Computed values

- (111) face of silicon with every top atom singly terminated by hydrogen and a subsequent HCl loading of 5.2 nm⁻², recoil ejection of Cl from the surface, kick along the outward normal to the Cl atom, which has 1 Cl-Si bond to the surface and is outermost, 1.15 nm² cell at 0 K: r²SCAN (remark: this method missed its lab check on differences between elements' cohesive energies) frozen-atom removal energy (to take neutral Cl far away with every atom frozen) 4.46 eV